First-principles data

Calculations on Ga4Fe4C (space group I4/mmm) with MVS yield a total magnetic moment per atom of 0.7 μB per atom.

Calculations on Ce1 Ni1 Si1 (space group P6₃/mmc, No. 194) (at the lattice parameters of CeNiGe) with DFT (PBEsol) yield a total magnetic moment per atom of 0.0 μB per atom.

Calculations on Ti2PtAl3 (space group P63/mmc) with WC yield a total magnetic moment per atom of 0.2 μB per atom.

With OFR2, we obtain for Cs2 F4 Ni1 (space group I4/mmm, No. 139) a total magnetic moment per atom of 0.0 μB per atom.

With r²SCAN+rVV10, we obtain for Ca2 Mn1 O3 (space group Immm, No. 71) ([010] axis strained uniaxially by +3.6%) a total magnetic moment per atom of 0.0 μB per atom.

Calculations on Pd9NiAg2 (space group P4/mmm) (-3% biaxial strain in the (001) plane, other dimensions held) with r2SCAN meta-GGA (remark: doubtful: the k-mesh, or the interpolation on it, may be too coarse) yield a total magnetic moment per atom of 0.2 μB per atom.

Calculations on Co7 Ti5 (space group P3̄m1, No. 164) with DFT (PBEsol) yield a total magnetic moment per atom of 0.1 μB per atom.

With r2SCAN meta-GGA, we obtain for Co12 Mo2 Ta1 W1 (space group P6̄m2, No. 187) a total magnetic moment per atom of 0.4 μB per atom.

Calculations on Co3 Ir3 Ta1 W1 (space group Amm2, No. 38) (external pressure of 5 GPa) with r2SCAN meta-GGA yield a total magnetic moment per atom of 0.3 μB per atom.

Calculations on Hf4 Mn1 (space group Ibam, No. 72) with BEEF-vdW yield a total magnetic moment per atom of 0.1 μB per atom.

With r2SCAN meta-GGA, we obtain for Fe7 Ni3 (space group C2/m, No. 12) ([001] axis strained uniaxially by -1%) a total magnetic moment per atom of 2.1 μB per atom. Experimentally, unstrained Fe0.7Ni0.3 (alloy) has a saturation moment per atom of 2.272 μB (2 K, mean moment, mainly bcc with minor fcc before annealing).

Calculations on Co2 Ni1 Ru1 (space group Cm, No. 8) (under biaxial strain of +4.5% in the (010) plane) with DFT (PBEsol) yield a total magnetic moment per atom of 1.0 μB per atom.

With r2SCAN meta-GGA, we obtain for Fe1 Ga1 O4 (space group I4₁md, No. 109) (under biaxial strain of +1.6% in the (001) plane) a total magnetic moment per atom of 0.0 μB per atom.

With HSE06 hybrid DFT, we obtain for Fe6 Ge4 Nb1 Si2 (space group P6/mmm, No. 191) a total magnetic moment per atom of 0.0 μB per atom.

With HSE06 hybrid DFT, we obtain for Co5 Cu1 Ni1 (space group I4mm, No. 107) a total magnetic moment per atom of 1.4 μB per atom.

Calculations on Cr1 Rh12 Zn3 (space group P4/mmm, No. 123) (at the lattice parameters of CrPt₁₂Zn₃) with HSE06 hybrid DFT yield a total magnetic moment per atom of 0.1 μB per atom.

Calculations on VPd3 (space group Pm-3m) (-0.5% biaxial strain in the (001) plane) with DFT (PBEsol) yield a total magnetic moment per atom of 0.3 μB per atom.

With SCAN, we obtain for Ni1 Re1 Sn1 (space group P4̄3m, No. 215) (external pressure of 20 GPa) a total magnetic moment per atom of 0.1 μB per atom.

With DFT (PBEsol), we obtain for FeAu2In2 (space group P-3m1) a total magnetic moment per atom of 0.6 μB per atom.

With AM05, we obtain for MnPdP (space group P-62m) (spins parallel) a total magnetic moment per atom of 1.0 μB per atom.

With DFT (PBEsol), we obtain for Ag1 Cr2 S4 (space group Fd3̄m, No. 227) (UUDD spin arrangement) a total magnetic moment per atom of 0.0 μB per atom.

With HSE12, we obtain for Ga1 Mn2 Nb1 (space group Fm3̄m, No. 225) (FM state) a total magnetic moment per atom of 1.6 μB per atom.

With DFT-LDA, we obtain for Ce1 Fe1 Ge2 Mn1 (space group I4̄m2, No. 119) a total magnetic moment per atom of 0.5 μB per atom.

With r2SCAN meta-GGA, we obtain for Co1 Pd4 (space group I4/mmm, No. 139) (spin-parallel state) a total magnetic moment per atom of 0.6 μB per atom.

With BLYP, we obtain for Ag1 Co4 Cu1 (space group Amm2, No. 38) a total magnetic moment per atom of 1.1 μB per atom.

Calculations on Fe1 K2 O6 Ru1 (space group R3m, No. 160) ([0001] axis strained uniaxially by -1.5%) with DFT (PBEsol) yield a total magnetic moment per atom of 0.1 μB per atom.

With r2SCAN meta-GGA, we obtain for Mn1 O6 Pb2 W1 (space group C2/m, No. 12) a total magnetic moment per atom of 0.5 μB per atom.

With r2SCAN meta-GGA, we obtain for MnB2 (space group P6/mmm) (+2.4% uniaxial strain along [0001]) a total magnetic moment per atom of 0.0 μB per atom. In the lab, unstrained MnB2 (P6/mmm) shows a saturation moment per atom of 0.19 μB (per Mn atom, corrected for Mn3B4 impurity).

With vdW-DF-C09, we obtain for C12H20CoN2O12 (space group C2/m) a total magnetic moment per atom of 0.1 μB per atom.

Calculations on Cr3 Sn1 (space group Pm3̄n, No. 223) (at the lattice parameters of Mo₃Sn) with WC yield a total magnetic moment per atom of 0.0 μB per atom.

Calculations on Co1 Ga1 Ni1 Pt1 (space group P4/nmm, No. 129) with DFT-LDA yield a total magnetic moment per atom of 0.4 μB per atom.

Calculations on Br6 Cr1 Mn2 (space group C2/m, No. 12) with B1WC yield a total magnetic moment per atom of 1.6 μB per atom.